LDA gives Pd4BiP (space group Cm) (remark: doubtful: it includes the strain energy of another functional's geometry) a formation energy from the elements of -0.3 eV atom⁻¹.
r2SCAN predicts that a Ga substitutional on Al (Ga(Al)) (7-fold site) in SrY2Ag2Al7 intermetallic (space group R-3m, no. 166) (on 1 of 28 sublattice sites) has a unit-cell edge length a of 5.611 Å, a lattice parameter c of 26.50 Å, an average distance from the dopant site to its 7 nearest neighbors of 2.799 Å and a ΔV_atom/V_atom of -0.128 %.
PBEsol predicts that Mn4FeAl5 intermetallic (space group P4/mmm, no. 123) has a c13 of 126.6 GPa, a c33 of 120.1 GPa, a c44 of 138.1 GPa, a largest single-site spin moment (m_max) of 2.208 Bohr magnetons, a Poisson's ratio (Voigt–Reuss–Hill average) of 0.275 and an aggregate compressional wave velocity V_P of 6.450 km s⁻¹.
MACE-MPA-0 (machine-learned potential) gives the (010) surface plane of lead zirconate (space group P2_1/c, no. 14) (11.1 Å thin film) a surface formation energy of 0.7 J/m2.
HISS gives the (001) surface plane of strontium hexafluorogermanate (space group Fm-3m, no. 225) (12.6 Å thin film) (remark: doubtful: it includes the strain energy of another functional's geometry) a surface formation energy of 0.3 J/m2.
r2SCAN predicts that the (100) surface plane of SrAuZn3 intermetallic (space group I4mm, no. 107) (8.5 Å thin film) has a work function Φ of 3.4 eV.
r2SCAN predicts that the (110) surface of YZr2Zn (space group P4mm) (4.6 Å film) has a calculated band gap E_g of 0.0 eV.
BLYP gives the (110) surface plane of HfPdCu intermetallic (space group I4mm, no. 107) (9.5 Å thin film) a calculated band gap E_g of 0.0 eV.
r2SCAN predicts that the (100) surface plane of Au2Ag intermetallic (space group Cmcm, no. 63) (8.2 Å thin film) has a mean nearest-neighbour (NN) spacing of 2.845 Å, a film thickness (nucleus to nucleus) of 6.215 Å and a minimum interatomic distance of 2.829 Å.
r2SCAN predicts that the (001) surface plane of ordered Ta0.8Nb0.2 (space group I4/m, no. 87) (9.8 Å thin film) has a density of electronic states g(E) within roughly 0.2 eV on either side of the Fermi level of 0.775 states/eV per atom.
r2SCAN gives Ga substituting for Sn (site 3 of 4) in Sn4Si4CGe7 (space group Cm) (25% Ga) a calculated energy separation between the highest filled and lowest empty states of 0.000 eV.
rev-vdW-DF2 gives SnTiS2Se2 (space group P-1, no. 2) a V/N of 23 Å³/atom.